Calculated properties

Within PET-OMAD-S (machine-learned potential), Al₃GaSb₄ [P4̄3m, #215] ((001) plane strained biaxially by -1%) is found to have a volume per atom of 28.7 Å³/atom.
Within GGA-PBE, ZrV2Cu4Si6 [I4/mmm] is found to have a volume per atom of 13.5 Å³/atom.
YSc2InN4 [I-4m2] was studied in PET-OMAD-S+D3(BJ) (machine-learned potential), where its c44 equals 127.0 GPa, its Hill-averaged Poisson ratio equals 0.225, its speed of sound (longitudinal, polycrystalline) equals 7.671 km s⁻¹, its polycrystalline transverse sound velocity equals 4.571 km s⁻¹ and its elastic Debye temperature θ_D equals 657.2 K.
Within LDA, YPtCu4 [F-43m] is found to have a calculated band gap of 0.00 eV.